DFT results

crystal & case & method & remark & result \\
\hline
Al(CH$_3$)Cl$_2$* dissociation to Al(CH$_3$)Cl* + Cl* at the (100) surface of rhodium & - & rev-vdW-DF2 & this method puts whole depositions too far uphill & Δ$_r$E for separately adsorbed species -0.41 eV \\
reaction Hf(CH3)2Cp2* → Hf(CH3)2(Cp)* + (Cp)* on Si-terminated HfSi(210) (axes b < c < a) & - & rev-vdW-DF2 & this method puts whole depositions too far uphill & Δ$_r$E for separately adsorbed species -1.24 eV \\
fluorinated α-phase Al$_2$O$_3$(0001) with 15.3 F per square nanometre & ligand transfer F* + Ga(NMe2)3 → NMe2* + GaF(NMe2)2, which hands NMe2 to a top Al atom (originally bonded to 3 O and 3 F), A = 1.37 nm² per surface cell & ωB97M-V//r2SCAN+rVV10 & not checked against measurements; a surface atom is also pulled from its site; the product has a lower form & ΔE (separated reactants → separated products) 2.68 eV \\
decomposition of CH$_2$CHCH$_2$* to CH$_2$CHCH* + H* on the Al/Ir termination of IrAl(110) in the presence of preadsorbed aluminum (3.9 atoms/nm²) & lateral cell area: 1.02 nm² & r2SCAN+rVV10//rev-vdW-DF2 & not checked against measurements & Δ$_r$E for separately adsorbed species -0.28 eV \\
Si-rich hydrogenated amorphous silicon nitride (a-SiN:H, 13 at.% H, Si$_{52}$N$_{56}$H$_{16}$ supercell) & reaction Si-Si + HCl → Si-Cl + H-Si of one molecule with one Si-Si bond, one bond (d = 2.6 Å) picked for its low-lying product, attacked Si with 2 N and 2 Si neighbours, leaving Si with 1 N and 3 Si neighbours at 109°, 112°, 126° to the bond & rev-vdW-DF2 on r2SCAN+rVV10 geometries & the same calculation in r2SCAN+rVV10 missed its lab check on reaction energies; the glass is a bond-switching model; the molecule splits at another bond first & reaction energy relative to the gas-phase molecule and the pristine glass (negative = exothermic) -0.77 eV \\
reaction (Cp)* → cyclo[CCHCHCHCH]* + H* on Ir(211) precovered with 5.5 O per nm² & lateral cell area: 1.09 nm² & RPBE//rev-vdW-DF2 & not checked against measurements & Δ$_r$E for separately adsorbed species 0.34 eV \\
I elimination from adsorbed cyclo[CH(SiI$_2$)CHCHCHCH] to cyclo[CH(SiI)CHCHCHCH]* and I* on the C54-TiSi$_2$(131) surface terminated by both Si and Ti (axes a < b < c) & - & r2SCAN+rVV10//rev-vdW-DF2 & not checked against measurements & Δ$_r$E for separately adsorbed species -0.67 eV \\
formation of cyclo[C(CH$_2$CH$_3$)CH$_2$CH$_2$CHCH]* and H* from cyclo[C(CH$_2$CH$_3$)CH$_2$CH$_2$CH$_2$CH]* on the RuAl(110) facet with Al/Ru termination & - & r2SCAN+rVV10//rev-vdW-DF2 & not checked against measurements; the slab's lower magnetic state isn't used & Δ$_r$E for separately adsorbed species -0.56 eV \\
reaction TiCpCl* → Ti(Cp)* + Cl* on Si/Ti-terminated Ti5Si3(0001) & - & optB88-vdW//rev-vdW-DF2 & this method puts whole depositions too far uphill; the program warned about an electronic state & Δ$_r$E for separately adsorbed species -0.65 eV \\
elementary step MoO(OH)Cl$_2$(ads) + H(ads) → MoOCl$_2$(ads) + H$_2$O(ads) on the Si-terminated (110) surface of Mo$_5$Si$_3$ & - & optB88-vdW//rev-vdW-DF2 & this method puts whole depositions too far uphill; a bond is so stretched that an adsorbate may be little more than its pieces & Δ$_r$E for separately adsorbed species 1.01 eV \\
elementary step *CH$_3$OH → *CH$_2$OH + *H over Sc/Si-terminated ScSi(010) (lattice parameters ordered c < a < b) & - & optB88-vdW//rev-vdW-DF2 & not checked against measurements & Δ$_r$E for separately adsorbed species -0.11 eV \\
Ge(110) surface with its remaining dangling bonds terminated by H & reaction GeH3* + H* → GeH2* + H2(g) (elimination from an adsorbed fragment; the group's H leaves with the other site's H) at two bonded surface atoms (Ge-GeH3 and Ge-H), lateral cell area of 1.36 nm² & RPBE//r2SCAN+rVV10 & not checked against measurements & reaction energy to infinitely separated products (best site among those sampled) 1.19 eV \\
(10$\bar{1}$0) surface of β-Si$_3$N$_4$ terminated by NH$_2$ (4.5 nm⁻²) and NH (4.5 nm⁻²) & etch step (*N)3Si(NH2) + HCl(g) → (*N)2SiCl(NH2) + *NH (HCl breaking the Si-N back bond), 1.32 nm² slab model & RPBE//r2SCAN+rVV10 & not checked against measurements & product energy minus the sum of the isolated reactant energies 0.93 eV; reaction energy at the most favourable site found (product relative to separated reactants) 0.82 eV \\
adsorbate-free NiO(100) & etch step *Ni + *OH + HF(g) → *Ni-F + H2O(g) (HF turning OH into H2O; once the site has reacted with 1 HF), A = 1.38 nm² per surface cell & RPBE//r2SCAN+rVV10 & not checked against measurements; no Hubbard U; other bonds change too & ΔE (separated reactants → separated products, best site) -0.06 eV \\
(101) surface of α-cristobalite SiO$_2$ with 4.9 Q³ silanols per nm² & reaction Zn-O-H* + SiH(NMe2)3 → Zn-O-SiH(NMe2)2* + HNMe2 (next cycle's ligand exchange; following O-H* + ZnMe2 → O-ZnMe* + CH4 and then O-ZnMe* + H2O → O-Zn(OH)* + CH4; the grafted Zn is bonded to one O and one OH of the surface), lateral cell size 1.63 nm² & HSE06-D3(BJ)//r2SCAN+rVV10 & not checked against measurements; the reference surface relaxed to a lower form & reaction energy with reactants and products at infinite separation -0.71 eV; energy of the separated products relative to the separated reactants for the best site identified -0.95 eV \\
amorphous hydrogenated carbon (a-C:H) containing 36 at.% hydrogen (C$_{96}$H$_{54}$ model) & reaction C=C + HCl → C(Cl)-CH of one molecule with one C=C bond, at one 1.34 Å bond picked for a low transition state, with the attacked C bonded to 3 C, and the double bond's other C to 1 H and 2 C at angles of 110° and 126° to the bond & PBE0-D3(BJ) on r2SCAN+rVV10 geometries & the same calculation in r2SCAN+rVV10 missed its lab check on reaction energies; the glass is a bond-switching model & reaction energy relative to the gas-phase molecule and the pristine glass (negative = exothermic) -0.53 eV \\
elementary step CH$_3$NCH$_2$* + * → CH$_3$NCH* + H* on Ni$_2$Al$_3$(10$\bar{1}$1) with Al termination & - & RPBE//rev-vdW-DF2 & not checked against measurements & Δ$_r$E for separately adsorbed species 0.07 eV \\
CH$_2$CNH* dissociating to CH$_2$CN* + H* on Al/Cu-terminated η2-CuAl(001) (b < c < a) & - & RPBE//rev-vdW-DF2 & not checked against measurements & Δ$_r$E for separately adsorbed species 0.27 eV \\
reaction Ru(C6H6)(chd)* + O* → Ru(C6H6)* + cyclo[CH(O)CH2CH2CHCHCH]* on Ru(10-11) & chd: 1,3-cyclohexadiene & r2SCAN+rVV10//rev-vdW-DF2 & this method puts whole depositions too far uphill; an adsorbate's ring lies on the surface, and has nearly left its metal & Δ$_r$E for separately adsorbed species -2.32 eV \\
surface dissociation step CH$_3$C(O)CC(CH$_3$)O* + * → CH$_3$CCC(CH$_3$)O* + O* on Co/Si-terminated CoSi$_2$(110) & - & r2SCAN+rVV10//rev-vdW-DF2 & not checked against measurements; the surface itself rearranges & Δ$_r$E for separately adsorbed species -1.04 eV \\
a-SiOₓ (x = 1.75, Si$_{40}$O$_{70}$ model) & reaction Si-O + HBr → Si-Br + H-O of one molecule with one Si-O bond, one bond selected for low E$_{product}$, r = 1.64 Å, θ(Si–O–Si) = 128°, nearest neighbors of attacked Si: 4 O, of leaving O: 2 Si & rev-vdW-DF2 on r2SCAN+rVV10 geometries & the same calculation in r2SCAN+rVV10 missed its lab check on reaction energies; the glass is a bond-switching model & reaction energy relative to the gas-phase molecule and the pristine glass (negative = exothermic) -0.33 eV \\
AlN glass & reaction Al-N + CH3OH → Al-OCH3 + H-N of one molecule with one Al-N bond, one scissile bond of 1.83 Å chosen for a low-energy product, 4 N around the attacked Al, 3 Al around the leaving N at 116° and 136° to the scissile bond & PBE0-D3(BJ) on r2SCAN+rVV10 geometries & the same calculation in r2SCAN+rVV10 missed its lab check on reaction energies; a learned potential made the glass; other bonds change too; the search is unsure in glasses with a metal; the molecule falls apart with no barrier & reaction energy relative to the gas-phase molecule and the pristine glass (negative = exothermic) 0.68 eV \\
reaction SiCH3* → CH3* + Si* on Si-terminated TaSi2(10-12) precovered with 11.8 Si per nm² & lateral cell area: 1.53 nm² & RPBE//rev-vdW-DF2 & not checked against measurements; the surface itself rearranges & Δ$_r$E for separately adsorbed species -0.39 eV \\
splitting of CH$_3$C(CH$_3$)NCH* into CH$_3$C(CH$_3$)N* and CH* on the NiAl(100) surface with aluminum as the outermost layer & - & rev-vdW-DF2 & not checked against measurements & Δ$_r$E for separately adsorbed species -0.98 eV \\